DFT results

Formula, Case, Functional, Remark, Result
the reaction AlH2(hfac)* → AlH(hfac)* + H* on Al/Cu-terminated η2-CuAl(001) (axes b < c < a), hfac: hexafluoroacetylacetonate, r2SCAN+rVV10//rev-vdW-DF2, this method puts whole depositions too far uphill, reaction energy (each species adsorbed separately) 0.11 eV
dissociation of adsorbed CH3C(O)2CHC(O)O into adsorbed CH3C(O)2CC(O)O and H on Rh(100), -, optB88-vdW//rev-vdW-DF2, not checked against measurements, reaction energy (each species adsorbed separately) 0.18 eV
H abstraction from CH3OH* forming CH3O* and H* on Ir(111) functionalized with 1.9 acac per nm², "1.61 nm² cell, acac: acetylacetonate", optB88-vdW//rev-vdW-DF2, not checked against measurements, reaction energy (each species adsorbed separately) 0.12 eV
CHC(C)CC(ads) → CCCC(ads) + CH(ads) on mixed-terminated (Al/Ru) RuAl(110), -, r2SCAN+rVV10//rev-vdW-DF2, not checked against measurements; the slab's lower magnetic state isn't used, reaction energy (each species adsorbed separately) -1.00 eV
conversion of adsorbed CH3CH2OH to adsorbed CH2CH2OH plus adsorbed hydrogen on Ru(0001) covered beforehand by 2.9 TMM per nm², "1.02 nm² cell, tmm: trimethylenemethane", r2SCAN+rVV10//rev-vdW-DF2, not checked against measurements, reaction energy (each species adsorbed separately) 0.12 eV
"H/Ge(111) surface, H-covered everywhere but the reaction site", "reaction Br* + H* → HBr(g) (recombinative desorption) at two neighbouring top atoms (Ge-Br and Sn-H), periodic surface cell, 1.25 nm²", HSE06-D3(BJ)//r2SCAN+rVV10, not checked against measurements, reaction energy (to the separated products) 2.25 eV
amorphous Si3N4 surface terminated with 4.3 NH2 and 4.3 NH per nm², "etch step (*N)3SiF + HF(g) + HF(g) → (*N)2SiF2 + *NH + HF(g) (HF breaking the Si-N back bond, with a second HF as the proton's relay), Si site with initial bond lengths Si-F 1.60 Å and Si-N 1.73, 1.76, 1.78 Å, breaking the 1.78 Å bond, 1.16 nm² cell", rev-vdW-DF2//r2SCAN+rVV10, "not checked against measurements; its edge-sharing tetrahedra may be unusually reactive; one patch of a glass that a learned potential made; one site of one small amorphous model; the surface is metastable, as it has a lower form", "reaction energy (from the separated reactants to the separated products) -1.83 eV; reaction energy (from the separated reactants to the adsorbed products, before desorption) -2.26 eV; desorption energy of the gaseous product 0.42 eV"
adsorbed Si2H6 reacting with adsorbed Br to give adsorbed SiH3SiH2 plus adsorbed HBr on the Si-terminated (110) surface of Mo3Si precovered with 7.4 Br per nm², cell cross-section 1.35 nm^2, optB88-vdW//rev-vdW-DF2, "not checked against measurements; the layer rearranges into a higher form than its reference, and a lower one may exist; an adsorbed state may be short-lived", reaction energy (each species adsorbed separately) 0.36 eV
amorphous CaMgSi2O6, "reaction Mg-O + HF → Mg-F + H-O of one molecule with one Mg-O bond, lowest found in a search over such bonds", r2SCAN on r2SCAN+rVV10 geometries, the same calculation in r2SCAN+rVV10 missed its lab check on reaction energies; a learned potential made the glass; the search is unsure in glasses with a metal; the attacked bond doesn't fully break, "reaction energy (from the free gas and the empty glass, negative if favourable) -1.71 eV"
the reaction SiH2I2* → SiH2I* + I* on Si-terminated TaSi2(10-12) precovered with 9.2 Cl per nm², 1.53 nm² cell, r2SCAN+rVV10//rev-vdW-DF2, "not checked against measurements; the surface itself rearranges; the layer rearranges into a lower form than its reference; it may split as it lands; the layer rearranges into a higher form than its reference, and a lower one may exist; the layer has a lower arrangement that the search missed; may include a further rebuilding of the surface; the layer is metastable", reaction energy (each species adsorbed separately) 1.48 eV
surface reaction CH3N(C)CH(O)CHN(C)CH3_ads → CH3N(C)CHCHO_ads + CH3NC_ads over Co(0001), -, r2SCAN+rVV10//rev-vdW-DF2, not checked against measurements, reaction energy (each species adsorbed separately) -0.47 eV
Si(100)-(2×1):H with one H per dimer atom, "etch step (*Si)2(*SiH)SiH + F2(g) → (*Si)(*SiH)SiHF + *SiF (F2 breaking the Si-Si back bond; biaxially strained by -2%), supercell cross-section 1.14 nm²", r2SCAN+rVV10, not checked against measurements, reaction energy (from the separated reactants to the product) -6.80 eV